Computed values

formula & space group & theory & B$_{0}$ [GPa] \\
\hline
Ac1 Ba1 I1 O2 & No. 107 & MACE-MPA-0 (machine-learned potential) & 35 \\